Simulation summary

Compound & System & Functional & Remark & ⁷¹Ga quadrupolar coupling constant C_Q [MHz] \\
\hline
low-density a-InGaZnO$_{4}$ (ρ = 5.53 g/cm³) & Ga atom (bonded to 4 O; 3.84 Å from the defect) at an O vacancy holding one H (charge +1; as H on metal; the missing O was bonded to 2 In and 1 Ga; nearest metals In at 2.1 Å, In at 2.2 Å, Ga at 2.9 Å, Zn at 3.8 Å and Zn at 4.1 Å) & LAK on r2SCAN geometries & such values missed their lab check; a learned potential made the glass & -23.7 \\